Calculations on Co1 La3 Sn1 in Pm-3m, #221 with r²SCAN yield a nearest-neighbour La–Co distance of 2.64 Å and a nearest-neighbour La–Sn distance of 3.74 Å.
Calculations on Bi2 O7 Y2 in P21, #4 with r²SCAN yield a nearest-neighbour Bi–O distance of 2.03 Å and a nearest-neighbour Y–O distance of 2.20 Å.
Calculations on Pt1 Ta1 V2 in Ama2, #40 with r²SCAN yield a closest V–V contact distance of 2.46 Å, a nearest-neighbour Ta–V distance of 2.47 Å and a nearest-neighbour V–Pt distance of 2.72 Å.
With r²SCAN, we obtain for Al1 Ca3 Ga1 in Cmcm, #63 a nearest-neighbour Ca–Ga distance of 3.15 Å and a nearest-neighbour Ca–Al distance of 3.16 Å.
With r²SCAN, we obtain for LaZr in Pbcm a closest Zr–Zr contact distance of 3.14 Å and a nearest-neighbour La–Zr distance of 3.24 Å.
With r²SCAN+rVV10, we obtain for Sn4SbSe3 in I4/mmm a nearest-neighbour Sn–Sb distance of 3.00 Å and a nearest-neighbour Sn–Se distance of 3.00 Å.
With r²SCAN, we obtain for yttrium molybdate in Pba2, #32 a nearest-neighbour Mo–O distance of 1.75 Å and a nearest-neighbour Y–O distance of 2.23 Å.
Calculations on La2CoIr3Si4 in P-4m2 with r²SCAN yield a nearest-neighbour Co–Si distance of 2.37 Å, a nearest-neighbour Ir–Si distance of 2.37 Å and a nearest-neighbour La–Si distance of 3.21 Å.